DFT results

trigonal ZnMg3O4 (P3m1, #156) | GW (G₀W₀@PBE) | computed band gap Eg 3.86 eV
monoclinic GeSi4 (C2/m, #12) | PBE | computed band gap Eg 0.55 eV; vs expt.: Si0.8Ge0.2 (alloy, amorphous): optical gap = 1.62 eV (film, hydrogenated (a-Si1-xGex:H), glow discharge)